Formula & Symmetry & Method & Result & measured \\
\hline
In$_{11}$C$_3$N$_{15}$ & P31m, trigonal & r²SCAN & crystal density 5.44 g/cm^3; ΔE vs. competing phases 85 meV/atom; cohesion energy 4.17 eV atom⁻¹ & - \\
TiAl$_2$O$_5$ & Pbam, orthorhombic & r²SCAN & crystal density 3.29 g/cm^3; cohesion energy 6.47 eV atom⁻¹ & TiAl2O5 (Cmcm): density = 3.702 g/cm³ \\
Zn$_{15}$Mg$_{16}$NaHTe$_{31}$ & Cm, monoclinic & HSEsol & crystal density 4.52 g/cm^3; ΔE vs. competing phases 46 meV/atom & - \\
TaMnO$_3$ & R$\bar{3}$, rhombohedral & r²SCAN & crystal density 8.13 g/cm^3; ΔE vs. competing phases 197 meV/atom; cohesion energy 6.35 eV atom⁻¹; DOS(E$_F$) 0.03 per eV per atom & - \\